an O vacancy with added 2 H near the interface of SiO2 on Si(001) (model 3), 5.6 Å into the amorphous SiO2 from interface 1
functional: HISS
remark: one site in one model; shallow levels aren't counted; includes a wider rearrangement of the stack
stable charge across the gap of Si: 0.00 e